{"compound": "Hg2 Se1 Te2 Zn1", "space_group": "#44", "method": "CAM-B3LYP", "V/N [Å³/atom]": 31.1}
{"compound": "Cu1 Mg1 O5 Zn3", "space_group": "#44", "method": "DFT-r2SCAN", "V/N [Å³/atom]": 11.7}
{"compound": "Cd1 Pb3 Te4", "space_group": "#47", "system": "(001) biaxial strain, ε = +2%", "method": "BEEF-vdW", "V/N [Å³/atom]": 35.8}
{"compound": "In1 Pt1 V6", "space_group": "#200", "method": "r2SCAN+D3(BJ)", "V/N [Å³/atom]": 14.1}
{"compound": "ilmenite-type magnesium metastannate", "method": "DFT-HSE06", "V/N [Å³/atom]": 11.2}
{"compound": "ordered Ga0.4Al0.6As", "space_group": "#8", "method": "optPBE-vdW", "V/N [Å³/atom]": 23.9}
{"compound": "RhPt2Zn", "space_group": "I-4m2", "method": "PET-OMat-S (machine-learned potential)", "V/N [Å³/atom]": 14.8}
{"compound": "lithium indium telluride (LiInTe2)", "space_group": "#156", "method": "WC", "V/N [Å³/atom]": 29.2}
{"compound": "ordered Sc0.5Al0.5N", "space_group": "#160", "system": "+3% strain applied along the [0001] axis", "method": "PET-MAD-S 1.6 (machine-learned potential)", "V/N [Å³/atom]": 12.6}
{"compound": "ordered Zr0.5Ti0.5TaSi", "space_group": "#107", "method": "HSEsol", "V/N [Å³/atom]": 17.0}
{"compound": "As1 Au2", "space_group": "#225", "method": "PET-OMAD-S (machine-learned potential)", "V/N [Å³/atom]": 19.7}
{"compound": "Au5 Ti1", "space_group": "#65", "method": "EAM (force field)", "V/N [Å³/atom]": 17.3}
{"compound": "O6 Sc2 Sn1 Zn1", "space_group": "#146", "system": "-1% strain applied along the [0001] axis", "method": "DFT-PBEsol", "V/N [Å³/atom]": 11.5}
{"compound": "Al1 In1 Te4 Zn1", "space_group": "#82", "method": "DFT-PBEsol", "V/N [Å³/atom]": 31.5}
{"compound": "Ag1 Cu2 Ir1", "space_group": "#47", "method": "optB88-vdW", "V/N [Å³/atom]": 14.2}
{"compound": "Ag4 Pd1 Yb1", "space_group": "#216", "method": "DFT-HSE06", "V/N [Å³/atom]": 19.8}